Simulation summary

Q: What does r2SCAN with semicore states give for a Ga atom (bonded to 5 O at 1.88 to 2.18 Å) in a-InGaZnO4 (cooling rate 3 K/ps) (defect-free, melt-quenched sample 1) (remark: such values missed their lab check; a learned potential made the glass; the sign means little, as η is near 1)?
A: The quadrupole coupling C_Q of ⁷¹Ga is -17.8 MHz.